First-principles data

Crystal  System  Method  Remark  Result
GaInSe2Te monolayer of the α-In2Se3 structure type, stacked Se-Ga-Te-In-Se upward from the bottom  relaxed from a polar start, fourfold metal below and sixfold above  r²SCAN  not checked against measurements; rough, as the gap is nearly or fully closed; another form is lower than the polar one  thickness from atomic positions (z_max − z_min) 6.82 angstrom; middle anion height relative to the mean metal height, up positive 0.311 angstrom; 2D electric polarization along the upward surface normal -9.55 pC/m; electric potential of the vacuum above relative to the vacuum below -1.078 V
β-Si3N4(0001) surface terminated with 6.0 NH2 and 6.0 NH per nm²  band of the Si-N stretch of NH2 bonded to Si (2 modes per cell) at the reacting site before the step N-H* + SiMe2(NMe2)2 → N-SiMe(NMe2)2* + CH4, 1.5 nm² cell  PBEsol  not checked against measurements  out-of-plane IR intensity per cell 19 km/mol
hydroxylated monoclinic HfO2(001), with 7.6 bridging OH per nm²  N atom (bonded to 2 C and Hf, and to Hf of the surface; one of 2 alike) of intact adsorbed Hf(NMe2)4, coverage 0.95 per nm²  r²SCAN ΔSCF on r²SCAN+rVV10 geometries  its lab check passed, but had no case like this; at best metastable, as a reacted form is lower  N 1s BE (vs. E_vac of the adsorbate-free surface, one-point calibration to experiment) 402.65 eV
H diffusion along the Σ3 (110) twist grain boundary in bcc Mo  -  PBEsol  the same calculation in r2SCAN missed its lab check  ΔE_seg (reference: most stable solute site in bulk Mo, negative = segregation favored) -0.58 eV
N_Si–H complex near the Si(001)/Si3N4 interface  9.0 Å into the Si from interface 2  HISS  one site in one model; not checked against measurements  energy required to remove the H atom to a free neutral atom at fixed defect charge +1 2.76 eV
Ru(0001) with no preadsorbed species  band of the C-C stretch of CH bonded to two C and Ru (the 3rd highest in wavenumber of 4 such; one mode per cell) at the reacting site after the step RuCp2 → C10H9Ru* + H* (RuCp2 dissociates at a C-H bond of a ring), 1.0 nm² cell  r²SCAN+rVV10  such values missed their lab check in r2SCAN+rVV10; the product may have lower forms  harmonic frequency ω 1124 cm⁻¹; harmonic frequency of the deuterated isotopologue (D replacing H) 1068 cm⁻¹
(101) surface of α-cristobalite SiO2 with 4.9 Q³ silanols/nm²  band of the O-H stretch of weakly hydrogen-bonded OH bonded to Si (3 modes per cell) at the reacting site after the step O-SiMe3* + WF6 → O-WF5* + SiMe3F (earlier: SiMe3(NMe2) binds at O-H and loses NMe2 as HNMe2), 1.6 nm² cell  r²SCAN+rVV10  such values missed their lab check in r2SCAN+rVV10; the product may have lower forms  harmonic vibrational frequency (intensity-weighted average) 3753 cm⁻¹; harmonic frequency of the deuterated isotopologue (D replacing H) 2734 cm⁻¹
near-interfacial O_i defect in an a-Al2O3/a-InGaZnO4 stack  6.0 Å into the amorphous InGaZnO4 from interface 2, bonded to 2 O at charge +2, bonded to 1 Ga + 3 In + 1 Zn at charge -2  HSE06  one site in one model; this method missed its lab check  isotropic part of the 17O hyperfine tensor at the atom with the largest spin, charge state -1 -50.2 MHz